crystal; symmetry; system; theory; remark; result
cristobalite-like GeSe2; I-42d, no. 122; Cr_Ge defect; r2SCAN+rVV10; -; "local magnetic moment on the Cr atom in charge state -1, within its PAW sphere 2.73 μ_B; local magnetic moment on the Cr atom in charge state -2, within its PAW sphere 3.25 μ_B"
InGaZnO4 (amorphous, low density, 5.24 g/cm³); -; "O atom (of a hydroxyl; neighbours Ga at 1.89 Å (which has 4 O), Zn at 2.02 Å (4 O); H at 0.973 Å; 0.97 Å from the defect) at interstitial H (charge +1; as a hydroxyl; nearest metals Ga at 2.4 Å, Zn at 2.5 Å, Ga at 2.7 Å, Ga at 3.4 Å and Zn at 3.5 Å)"; r2SCAN with half a core hole; "such values missed their lab check; a learned potential made the glass"; "O K-edge onset energy relative to that of the same atom in the defect-free cell 1.72 eV; O K-edge absorption centroid shift relative to the same atom without the defect 0.87 eV"
a-Si3N4 with 4.3 NH2/nm² and 4.3 NH/nm²; -; bis(dimethylamino)dimethylsilane adsorbed, 1.16 nm² surface unit cell, gas-phase pressure of 10 Pa; transition-state theory on ωB97M-V//r2SCAN+rVV10; "not checked against measurements; one patch of a glass that a learned potential made; the slab has a lower form"; log₁₀ of the equilibrium fractional surface coverage of the undissociated molecule at 250 °C, reactions excluded -6.7
wurtzite GaN with In on 8.33% of the cation sites; -; (0001) film at 0% biaxial strain, one quasi-random Ga44In4N48 cell; DFT-r2SCAN; not checked against measurements; piezoelectrically stiffened longitudinal sound velocity along the c axis 7.86 km s⁻¹
thermal ALD of CoSi2 on Si-terminated CoSi2(111) from CoCp(CO)2, then SiH2I2; -; doses: 10 Pa for 2 s then 100 Pa for 10 s, with 5 s purges; a mean-field microkinetic model on rev-vdW-DF2 (worse than guessing on published processes); "this model missed its lab check; growth from the precursor alone may be false; the model has no sink for the precursor's carbon, so any that stays limits growth; some by-products' volatility is assumed; no growth of CoSi2, with solid C favoured; that may be false, as this functional puts deposition too far uphill; not yet steady"; "net growth per cycle of cobalt at a deposition temperature of 200 °C 0.00 atoms/nm²; net growth per cycle of silicon at a deposition temperature of 200 °C 0.0091 atoms/nm²; net growth per cycle of cobalt at a deposition temperature of 300 °C 0.00 atoms/nm²; net growth per cycle of silicon at a deposition temperature of 300 °C 0.00 atoms/nm²"
transition state of the gas-phase ligand exchange Ir(acac)(CO)2 + AlH3 → IrH(CO)2 + AlH2(acac); -; "singlet path, step 2 of 2; acac: acetylacetonate"; ωB97X-D3(BJ); -; "Ir–O distance (bond broken in the reaction) 2.07 Å; MBO of the Ir–O bond that breaks in the reaction 0.34; Al–H distance (bond broken in the reaction) 2.05 Å; MBO of the Al–H bond that breaks in the reaction 0.22; separation of the iridium and hydrogen atoms between which the reaction forms a bond 1.66 Å; bond order (Mayer) of the Ir–H bond formed on going from reactants to products 0.65"
SiOCH, modeled as methylated amorphous SiO2 with 2.8 Si-CH3 and 1.4 OH per nm²; -; methanesulfonic acid adsorbed, 1.45 nm² surface unit cell, gas-phase pressure of 10 Pa; transition-state theory on ωB97M-V//r2SCAN+rVV10; "not checked against measurements; one patch of a glass that a learned potential made; the slab may have a lower form"; log₁₀ of the equilibrium fractional surface coverage of the undissociated molecule at 250 °C, reactions excluded -4.7
Σ5 (210) twin boundary in B20 CoSi; -; -; PBEsol + Landauer transport; "the same calculation in r2SCAN missed its lab check on pure metals' clean boundaries; sensitive to the cell, as the crystal has few channels; its magnetic state is unsure"; "specific resistance for spin-up electrons 65.0 fΩ m²; spin-down channel area-specific resistance 64.5 fΩ m²"
amorphous TiO2 surface with an OH density of 4.1 nm⁻²; -; reaction MoF6 → MoF5* + F*, 1.46 nm² periodic slab model; ωB97M-V//r2SCAN+rVV10; "not checked against measurements; one patch of a glass that a learned potential made"; reaction energy to the adsorbed products relative to the separated reactants (annealed surface) -1.31 eV
dipolar dissociation (DD) channel e⁻ + CF2I → I⁻ + [CF2]⁺ + e⁻ (gas phase); -; -; PBE0-D3(BJ)//ωB97X-D3(BJ); not checked against measurements; thermochemical threshold at 0 K 9.26 eV
amorphous indium gallium zinc oxide with an atomic ratio of In:Ga:Zn = 4:1:1; -; "In atom (neighbours O at 2.06, 2.10, 2.12, 2.21 and 2.21 Å; nearest metal Ga at 3.12 Å; 2.29 Å from the defect) at an O vacancy (charge +2; the missing O was bonded to 2 In and 2 Ga; nearest metals Ga at 2.2 Å, In at 2.3 Å, In at 2.5 Å, Ga at 2.8 Å and Zn at 3.3 Å)"; LAK ΔSCF on r2SCAN geometries; "not checked against measurements; a learned potential made the glass; includes a lasting rearrangement of the glass; without the cell's charged background, about 0.2 eV higher per unit of positive charge"; In 3d core-level binding energy shift relative to the In average in the defect-free film 0.07 eV
orthorhombic Li4Ba3Bi4; Immm, no. 71; r²SCAN geometry, a < b < c setting; r2SCAN + Boltzmann transport with a constant mean free path; "this method missed its lab check; without dispersion, so weakly bound layers or chains may lie too far apart; so anisotropic that a polycrystal's value can lie far from the mean"; "apparent carrier concentration from the magnitude of the mean Hall coefficient at 295 K 0.0490 ×10²² cm⁻³; Hall mobility μH at 295 K per nanometer of mean free path 10.1 cm²/Vs"
hexagonal Zr; P63/mmc, no. 194; Ag impurity; PBEsol on r2SCAN geometries; the same calculation in r2SCAN missed its lab check on differences between solutes; activation energy for vacancy-mediated diffusion at equilibrium, referenced to the most stable site 2.95 eV
sapphire (Al2O3); -; Sn_Al defect, charge 0, spin 1/2, about C3 symmetry, nucleus: Sn with 6 O at 2.07 to 2.21 Å, part of the defect and with the most spin; DD-PBE0 on HSE06 geometries; this charge is never the stable one; N↑ − N↓ in the atom's Voronoi cell 0.408 electrons
the gas-phase dissociative ionization e⁻ + AlCl2(NEt2) → AlCl2⁺ + NEt2 + 2 e⁻; -; -; r2SCAN-D4//ωB97X-D3(BJ); not checked against measurements; thermochemical threshold at 0 K 11.60 eV
BaRh2B2; I4/mmm; r2SCAN structure; DFT-PBEsol; -; "Sharvin conductance per unit area through the (001) plane 0.194 ×10¹⁵ S/m²; Sharvin conductance per unit area through the (100) plane 0.275 ×10¹⁵ S/m²; Sharvin conductance per unit area through the (110) plane 0.301 ×10¹⁵ S/m²; Sharvin conductance per unit area through the (101) plane 0.272 ×10¹⁵ S/m²; Sharvin conductance per unit area through the (111) plane 0.297 ×10¹⁵ S/m²"